Crystal & Space group & Case & Method & Remark & Result \\
\hline
pyrite-type palladium disulfide & - & - & DFT-LDA & - & electronic DOS in a window of about ±0.4 eV centered on the Fermi energy 0.549 states/eV per atom; ΔE relative to Pbca 15.07 meV per atom \\
TaNbCN & R-3m & R-3m order with 25% unlike pairs & r²SCAN & - & electronic DOS in a window of about ±0.4 eV centered on the Fermi energy 0.284 states/eV per atom \\
hafnium platinum palladium germanide (HfPtPd₂Ge₂) & P2/m, monoclinic & [100]–[010] shear strain: +1.2% & GGA-PBE & - & electronic DOS in a window of about ±0.4 eV centered on the Fermi energy 0.558 states/eV per atom; ΔE vs. the undeformed cell 0.278 meV per atom; shear component of the stress tensor 0.446 GPa \\
tungsten niobium sulfide (WNb₃S₈) & P-6m2, hexagonal & (0001) biaxial strain, ε_∥ = +2%, ε_⊥ = 0 & PBE+D3(BJ) & doubtful & electronic DOS in a window of about ±0.4 eV centered on the Fermi energy 0.525 states/eV per atom \\
CoNi3Si8 & Cmmm & +3% biaxial strain in the (001) plane, other dimensions held & GGA-PBE & - & electronic DOS in a window of about ±0.4 eV centered on the Fermi energy 0.262 states/eV per atom; ΔE vs. the undeformed cell 24.47 meV per atom; mean in-plane normal stress in the tension-positive convention 9.240 GPa \\
Mg2NiCd2Zn & F222 & +1% uniaxial strain along [100] & GGA-PBEsol & - & electronic DOS in a window of about ±0.4 eV centered on the Fermi energy 0.305 states/eV per atom; ΔE vs. the undeformed cell 0.175 meV per atom; longitudinal stress in uniaxial tension (+) or compression (−) 0.610 GPa \\
Mn₄Pb₄PAs₃ & Pmm2, orthorhombic & keeping the Na₄Mn₄PAs₃ lattice & r²SCAN & - & electronic DOS in a window of about ±0.4 eV centered on the Fermi energy 0.517 states/eV per atom; highest spin moment of any atom 3.365 μB \\
HfTaMoC3 & C2 & - & r²SCAN & - & electronic DOS in a window of about ±0.4 eV centered on the Fermi energy 0.375 states/eV per atom \\
niobium zirconium oxide (Nb₃ZrO₈) & I-42m, tetragonal & - & GGA-PBEsol & doubtful & electronic DOS in a window of about ±0.4 eV centered on the Fermi energy 0.740 states/eV per atom \\
hafnium tungsten oxide (HfWO₄) & Pc, monoclinic & +3% uniaxial deformation along [001], cell otherwise fixed & GGA-PBEsol & - & electronic DOS in a window of about ±0.4 eV centered on the Fermi energy 0.364 states/eV per atom \\
zirconium tantalum carbide (ZrTa₂C₃) & C2/m, monoclinic & - & GGA-PBEsol & - & electronic DOS in a window of about ±0.4 eV centered on the Fermi energy 0.284 states/eV per atom; relative energy E_rel (reference: P21/m ordering) 1.687 meV per atom \\
Ta-Nb-Al compound TaNbAl₆ & C2/m, monoclinic & C2/m-type order, 50% pairs of dissimilar atoms & r²SCAN+rVV10 & - & electronic DOS in a window of about ±0.4 eV centered on the Fermi energy 0.133 states/eV per atom \\
PdSe₂ (palladium diselenide) & Pa-3, cubic & -1.5% (010) biaxial strain & vdW-DF-cx & - & electronic DOS in a window of about ±0.4 eV centered on the Fermi energy 0.546 states/eV per atom \\
Nb₃CS₂ & P-3m1, trigonal & P = 9 GPa & LAK & - & electronic DOS in a window of about ±0.4 eV centered on the Fermi energy 0.595 states/eV per atom \\
VWB4 & P-6m2 & - & WC & - & electronic DOS in a window of about ±0.4 eV centered on the Fermi energy 0.305 states/eV per atom \\
indium silver oxide (InAgO) & P-42m, tetragonal & - & PW91 & - & electronic DOS in a window of about ±0.4 eV centered on the Fermi energy 0.208 states/eV per atom \\